{"formula": "SnTiPb2O6", "sg": "Pmm2, No. 25", "xc": "GGA-PBEsol", "reciprocal of the direction-averaged inverse hole effective mass [m₀]": 0.565}
{"formula": "CuAu-ordered InAlAs2", "xc": "PBEsol+D3", "reciprocal of the direction-averaged inverse hole effective mass [m₀]": 0.125}
{"formula": "β-Mg3As2", "sg": "P-3m1", "case": "-2% biaxial strain in the (10-10) plane", "xc": "revTPSS", "reciprocal of the direction-averaged inverse hole effective mass [m₀]": 0.197, "energy relative to the unstrained structure [meV/atom]": 4.912, "average in-plane stress (tensile positive) [GPa]": -1.877}
{"formula": "ZnMg3O4", "sg": "Cm, No. 8", "xc": "GGA-PBEsol", "reciprocal of the direction-averaged inverse hole effective mass [m₀]": 2.153}
{"formula": "Al3InO6", "sg": "Cm, No. 8", "case": "under biaxial strain of -0.5% in the (001) plane", "xc": "GGA-PBE", "remark": "doubtful", "reciprocal of the direction-averaged inverse hole effective mass [m₀]": 2.809}
{"formula": "Mg2HgSeTe2", "sg": "P3m1", "xc": "PBE+D3(BJ)", "reciprocal of the direction-averaged inverse hole effective mass [m₀]": 0.187}
{"formula": "Zr2TiSiO8", "sg": "I-4m2", "xc": "GGA-PBE", "reciprocal of the direction-averaged inverse hole effective mass [m₀]": 4.308, "Voigt–Reuss–Hill shear modulus [GPa]": 71.12, "polycrystalline Young's modulus (Hill) [GPa]": 190.2, "C11 [GPa]": 335.6, "C12 [GPa]": 82.03}
{"formula": "SrIn2S4 (strontium indium sulfide)", "sg": "Cccm, No. 66", "xc": "GGA-PBE", "remark": "doubtful", "reciprocal of the direction-averaged inverse hole effective mass [m₀]": 0.907}
{"formula": "Sn3Hf2O10", "sg": "R-3m, No. 166", "xc": "GGA-PBE", "reciprocal of the direction-averaged inverse hole effective mass [m₀]": 1.500}
{"formula": "Mg2GeSnO6", "sg": "Cc, No. 9", "case": "(100) biaxial strain, ε∥ = +1.5%, ε⊥ = 0", "xc": "r2SCAN+D3(BJ)", "reciprocal of the direction-averaged inverse hole effective mass [m₀]": 5.267}
{"formula": "cubic perovskite yttrium orthoaluminate", "sg": "Pm-3m, No. 221", "xc": "revTPSS", "reciprocal of the direction-averaged inverse hole effective mass [m₀]": 0.733}
{"formula": "Pb5STe4", "sg": "I4/mmm, No. 139", "case": "under biaxial strain of -1.5% in the (001) plane", "xc": "GGA-PBE", "reciprocal of the direction-averaged inverse hole effective mass [m₀]": 0.133, "energy relative to the unstrained structure [meV/atom]": 5.587, "average in-plane stress (tensile positive) [GPa]": -1.812}
{"formula": "Zn3MgO4", "sg": "Cm, No. 8", "xc": "GGA-PBE", "reciprocal of the direction-averaged inverse hole effective mass [m₀]": 0.700}
{"formula": "WSSe", "case": "sheet", "xc": "GGA-PBEsol", "remark": "doubtful", "reciprocal of the direction-averaged inverse hole effective mass [m₀]": 0.495}
{"formula": "LiNbO2 (lithium niobite)", "sg": "P63/mmc, No. 194", "case": "P = 1.5 GPa", "xc": "GGA-PBE", "reciprocal of the direction-averaged inverse hole effective mass [m₀]": 0.628}
{"formula": "InAlC3N6", "sg": "R3c, No. 161", "case": "fixed InGaC3N6 cell", "xc": "r²SCAN", "reciprocal of the direction-averaged inverse hole effective mass [m₀]": 1.579}
{"formula": "MoWS2Se2", "sg": "P-3m1, No. 164", "case": "under uniaxial strain of -0.5% in the [1-100] direction", "xc": "GFN1-xTB (tight binding)", "remark": "doubtful: it relaxed to a cell whose proportions differ from the given one's by over 8%", "reciprocal of the direction-averaged inverse hole effective mass [m₀]": 0.947, "energy relative to the unstrained structure [meV/atom]": 0.227, "uniaxial stress σ (positive in tension) [GPa]": -0.800}
{"formula": "ScInN2", "sg": "P3m1, No. 156", "xc": "GGA-PBEsol", "reciprocal of the direction-averaged inverse hole effective mass [m₀]": 0.521}
{"formula": "HfSnS3Se", "sg": "P3m1", "case": "+1.2% uniaxial strain along [1-100]", "xc": "r2SCAN+rVV10", "reciprocal of the direction-averaged inverse hole effective mass [m₀]": 0.342}
{"formula": "Zn2SSe", "sg": "Cm, No. 8", "case": "(100) biaxial strain, ε∥ = +1%, ε⊥ = 0", "xc": "GGA-PBEsol", "reciprocal of the direction-averaged inverse hole effective mass [m₀]": 0.283, "energy relative to the unstrained structure [meV/atom]": 2.173, "average in-plane stress (tensile positive) [GPa]": 1.646}
{"formula": "Pb2OF5", "sg": "C2/m", "xc": "LAK", "reciprocal of the direction-averaged inverse hole effective mass [m₀]": 1.397}
{"formula": "Ga2BP3", "sg": "Imm2, No. 44", "case": "under biaxial strain of +3% in the (001) plane", "xc": "GGA-PBEsol", "reciprocal of the direction-averaged inverse hole effective mass [m₀]": 0.233, "energy relative to the unstrained structure [meV/atom]": 16.78, "average in-plane stress (tensile positive) [GPa]": 5.104}
{"formula": "Cd5PbSe6", "sg": "P3m1, No. 156", "xc": "GLLB-SC", "remark": "doubtful", "reciprocal of the direction-averaged inverse hole effective mass [m₀]": 1.747}
{"formula": "Ge2O3H2", "sg": "R-3", "case": "+0.75% shear strain between [11-20] and [1-100]", "xc": "r2SCAN+D3(BJ)", "reciprocal of the direction-averaged inverse hole effective mass [m₀]": 2.463, "energy relative to the unstrained structure [meV/atom]": 0.029, "shear component of the stress tensor [GPa]": 0.055}